crystal & case & theory & remark & result \\
\hline
a-Al$_{2}$O$_{3}$ with OH coverage of 7.2 nm⁻² & C atom (bonded to 2 H and 2 C; C-C 1.53 to 1.54 Å) of intact adsorbed BuPO3H2, coverage 0.45 per nm² & r2SCAN+rVV10 & one small patch, and a learned potential made the glass; the surface is metastable, as it has a lower form & d$_{min}$(C–H) 1.09 Å; maximum bond distance r$_{max}$(C–H) 1.10 Å; perpendicular height above the outermost heavy atom of the adsorbate-free substrate 1.8 Å \\
saturated GaAs(110) with one Ga–OH bond per topmost Ga and one As–H bond per topmost As & band of the O-H stretch of OH bonded to Ga (2 modes per cell) at the reacting site after the step O-H* + MoO2Cl2 → O-MoO2Cl* + HCl, 1.4 nm² cell & GGA-PBEsol & the product may have lower forms & average length of the bonds undergoing the stretching vibration 0.975 Å \\